Computed values

LDA gives TaWMo2Si8 (Pmmm, No. 47) a near-Fermi-level density of states (DOS, window half-width ≈ 0.4 eV) of 0.221 states/eV per atom. HSE06 predicts that RhPdO2 (R-3m, No. 166) has a near-Fermi-level density of states (DOS, window half-width ≈ 0.4 eV) of 0.098 states/eV per atom. rMS-RPBEl predicts that Hf4Nb4NiPd3 (I4mm) has a near-Fermi-level density of states (DOS, window half-width ≈ 0.4 eV) of 0.779 states/eV per atom. rev-vdW-DF2 predicts that Nb2Cu (P4/nmm, No. 129) has a near-Fermi-level density of states (DOS, window half-width ≈ 0.4 eV) of 0.765 states/eV per atom. r2SCAN predicts that Ti3As4 (Pnma, No. 62) has a near-Fermi-level density of states (DOS, window half-width ≈ 0.4 eV) of 0.513 states/eV per atom. PBEsol predicts that LiCuZn2 (Immm, No. 71) has a near-Fermi-level density of states (DOS, window half-width ≈ 0.4 eV) of 0.260 states/eV per atom, an isotropic shear modulus μ (Hill approximation) of 37.49 GPa, a polycrystalline Young's modulus (Hill) of 98.62 GPa, a largest normal-mode wavenumber at the simulation cell's Brillouin-zone center of 425.8 1/cm, a Hill-averaged Poisson ratio of 0.315 and a vL (polycrystal) of 4.572 km s⁻¹. r²SCAN+SOC gives Y2Ag3Pt3P2 (Fmm2) a near-Fermi-level density of states (DOS, window half-width ≈ 0.4 eV) of 0.369 states/eV per atom and an YPt3P–YAg3P mixing energy (P4mm endmembers as reference) of 97.27 meV/atom. HSE06 predicts that Pd3MgIn2 (P-3m1) has a near-Fermi-level density of states (DOS, window half-width ≈ 0.4 eV) of 0.286 states/eV per atom.